{"compound": "(0 1 0) ordered Hf0.5Ti0.5O2 surface", "space_group": "Pc", "system": "5.3 Å thick film", "method": "DFT (PBEsol)", "remark": "doubtful: the cells may differ in a second way, such as a distortion that only some of them made, so their differences needn't come from the stated change", "mean nearest-neighbour (NN) spacing [Å]": 1.872, "shortest interatomic distance [Å]": 1.811}
{"compound": "Ga5AlSb2As4", "space_group": "P1", "method": "r2SCAN meta-GGA", "directionally averaged hole effective mass (harmonic mean) [m_e]": 0.117, "mixing enthalpy with respect to C222 Ga5AlSb6 and C222 Ga5AlAs6 [meV per atom]": 21.33}
{"compound": "(0 0 1) α-cristobalite silicon dioxide surface", "space_group": "P41212", "system": "10.6 Å thick film", "method": "HSE06@PBE", "EA [eV]": 3.86, "observed": "SiO2 (phase not stated): electron affinity 0.9 eV"}
{"compound": "(0 1 0) ordered Zr0.5Ti0.5C surface", "space_group": "Pmmn", "system": "9.6 Å thick film", "method": "DFT-LDA", "remark": "doubtful: it includes the strain energy of another functional's geometry", "E_surf [J m⁻²]": 2.69}
{"compound": "ordered Ga0.125Al0.875", "space_group": "Cmmm", "system": "neutral V_Al defect (next to 11 Al and 1 Ga), calculated in a cell of 32 atoms", "method": "DFT (PBEsol)", "near-Fermi-level density of states (DOS, window half-width ≈ 0.4 eV) [states/eV per atom]": 0.407}
{"compound": "alpha-Ti3C2Si", "system": "O_C defect, substitution level 1/16", "method": "DFT (PBEsol)", "energy of substitution [eV]": -3.61}
{"compound": "CuAu-ordered In0.5Ga0.5Sb", "system": "neutral Sb_In defect, 32-atom supercell, elemental reference states", "method": "r2SCAN meta-GGA", "remark": "doubtful: it includes the strain energy of another functional's geometry", "energy of formation [eV]": 1.71}
{"compound": "ordered MoTe1.5S0.5", "space_group": "Cm", "system": "2D sheet, 1 monolayer", "method": "HSE06@PBE", "calculated smallest direct gap [eV]": 1.705}
{"compound": "Ga4Se3S", "space_group": "Pm", "system": "As substituting for Se (site 3 of 3), 1 in 12", "method": "DFT-LDA", "remark": "doubtful", "net magnetic moment of the simulation cell (spin only) [μ_B]": 0.000, "highest spin magnetic moment among all atomic sites [μ_B]": 0.000}
{"compound": "Y3Lu2AlO9", "space_group": "P31m", "method": "DFT (PBEsol)", "calculated electronic band gap [eV]": 4.30}
{"compound": "KCdCl3 (potassium cadmium trichloride)", "space_group": "Pnma", "system": "(0 1 0) facet, 4.1 Å thick film", "method": "DFT (PBE)", "mean nearest-neighbour (NN) spacing [Å]": 2.598, "extent of the slab's atomic coordinates along the surface normal [Å]": 3.438, "shortest interatomic distance [Å]": 2.451}
{"compound": "B20 CoGe", "space_group": "P213", "system": "Zn substituting for Ge, 1 in 16", "method": "AM05", "remark": "doubtful: it includes the strain energy of another functional's geometry", "energy of substitution [eV]": 0.52}
{"compound": "MgPbSn2O6", "space_group": "R3", "system": "N_O defect (3-fold site), substitution level 1/18", "method": "PBE0", "calculated energy of the lowest unoccupied state relative to the highest occupied state [eV]": 1.900, "net magnetic moment of the simulation cell (spin only) [μ_B]": 1, "highest spin magnetic moment among all atomic sites [μ_B]": 0.337}
{"compound": "K4ZnP2", "space_group": "R-3m", "system": "(11-20) surface, 13.9 Å film", "method": "DFT (PBE)", "remark": "doubtful: it includes the strain energy of another functional's geometry", "E_surf [J m⁻²]": 0.39}
{"compound": "1T-titanium diselenide", "space_group": "P-3m1", "system": "2D sheet, 2-layer slab", "method": "DFT (PBEsol)", "work function [eV]": 5.41}
{"compound": "3C-aluminum nitride", "system": "Se_N defect, substitution level 1/16", "method": "LAK", "remark": "doubtful", "calculated maximum gap around the Fermi energy [eV]": 2.323, "observed": "undoped AlN (zincblende, F-43m): band gap 5.34 eV"}
{"compound": "ScInAlN3", "space_group": "P3m1", "system": "neutral V_Al defect, calculated in a cell of 24 atoms", "method": "LDA (VWN)", "remark": "doubtful: the moment doesn't fit the electron count, so bands are partly filled on this k-mesh", "net magnetic moment of the simulation cell (spin only) [μ_B]": 1.176, "highest spin magnetic moment among all atomic sites [μ_B]": 0.233}
{"compound": "YSc3In2N6", "space_group": "Pmm2", "method": "RPBE", "remark": "doubtful: it includes the strain energy of another functional's geometry", "formation energy per atom [eV atom⁻¹]": -1.11}
{"compound": "HfSnO4", "space_group": "P21/m", "system": "neutral V_Hf defect, calculated in a cell of 24 atoms", "method": "DFT-LDA", "avg. 1NN radial relaxation around the defect (+ outward, − inward) [Å]": 0.154, "largest displacement magnitude among host-lattice atoms [Å]": 0.262}
{"compound": "(0 1 0) ordered GeS0.5Te0.5 surface", "space_group": "Cm", "system": "6.0 Å thick film", "method": "DFT-LDA", "ionization energy [eV]": 5.26}
{"compound": "CuPt-ordered InAs0.5Sb0.5", "space_group": "R3m", "method": "DFT (PBEsol)", "mean atomic volume [Å³ per atom]": 31.4}
{"compound": "4H-SiC", "space_group": "P63mc", "system": "N substituting for C (site 2 of 2), 1 in 16", "method": "DFT (PBEsol)", "cell length a [Å]": 3.075, "lattice constant c [Å]": 10.06, "average of the 4 shortest interatomic distances from the doping site [Å]": 1.918, "per-atom volume change ΔV/V0 [%]": -0.530}
{"compound": "Zn3S2Se", "space_group": "R3", "system": "Cu_Zn defect (site 4 of 4), substitution level 1/12", "method": "DFT (PBEsol)", "cell length a [Å]": 6.620, "lattice constant c [Å]": 19.00, "average of the 4 shortest interatomic distances from the doping site [Å]": 2.290, "per-atom volume change ΔV/V0 [%]": -1.215}
{"compound": "LaCuGa3", "space_group": "I4mm", "method": "r2SCAN+rVV10", "near-Fermi-level density of states (DOS, window half-width ≈ 0.4 eV) [states/eV per atom]": 0.286}
{"compound": "PbSiC2", "space_group": "P3m1", "system": "neutral V_Si defect (site 2 of 3), calculated in a cell of 36 atoms", "method": "WC", "remark": "doubtful: the moment doesn't fit the electron count, so bands are partly filled on this k-mesh", "net magnetic moment of the simulation cell (spin only) [μ_B]": 0.691, "highest spin magnetic moment among all atomic sites [μ_B]": 0.104}
{"compound": "HfNbCN", "space_group": "R3m", "system": "O_N defect, x_O = 25%", "method": "DFT-LDA", "near-Fermi-level density of states (DOS, window half-width ≈ 0.4 eV) [states/eV per atom]": 0.287}
{"compound": "(11-20) Hg2PBr surface", "space_group": "R3m", "system": "6.5 Å thick film", "method": "PW91", "ionization energy [eV]": 5.82}
{"compound": "Ag3NbS4", "space_group": "P-43m", "method": "DFT (PBE)", "formation energy per atom [eV atom⁻¹]": -0.50}
{"compound": "CaCuP", "space_group": "P63/mmc", "system": "Cd substituting for Cu, 12.5% Cd", "method": "r2SCAN meta-GGA", "cell length a [Å]": 4.040, "lattice constant c [Å]": 8.043, "average of the 3 shortest interatomic distances from the doping site [Å]": 2.473, "per-atom volume change ΔV/V0 [%]": 3.102}
{"compound": "alpha-CsCl", "space_group": "Pm-3m", "system": "(110) surface, 14.4 Å film", "method": "WC", "remark": "doubtful: it includes the strain energy of another functional's geometry", "E_surf [J m⁻²]": 0.16}
{"compound": "HfO2", "space_group": "P42/nmc", "system": "(100) surface, 7.0 Å film", "method": "MS2", "EA [eV]": 1.81, "observed": "HfO2 (phase not stated): electron affinity 2.5 eV"}
{"compound": "Al4N3P", "space_group": "P3m1", "system": "neutral V_Al defect (site 4 of 4), 32-atom supercell, elemental reference states", "method": "SCAN", "remark": "doubtful: it includes the strain energy of another functional's geometry", "energy of formation [eV]": 4.25}